Simulation summary

| compound | symmetry | system | theory | result |
|---|---|---|---|---|
| Al2PbSnO6 | P4/mmm | - | GGA-PBEsol | volume 13.6 Å³ per atom |
| Zr$_{6}$AlSiC$_{4}$ | P$\bar{6}$m2 | - | GGA-PBEsol | volume 15.2 Å³ per atom |
| SnGe$_{3}$Se$_{4}$ | Pm | -1.5% biaxial strain in the (001) plane | rev-vdW-DF2 | lattice constant a 4.350 Å; lattice constant b 3.904 Å; lattice constant c 11.28 Å; density 5.656 g/cm³; mean distance to the nearest neighbour 2.613 Å; shortest distance from Sn to its first shell of neighbours 2.784 Å |
| TaVSn2S6TeSe | P3m1 | - | vdW-DF-cx | density of states within about 0.4 eV of the Fermi level 0.391 states/eV per atom; spin polarisation near the Fermi level 40.10 %; largest spin moment on one atom 1.329 μB |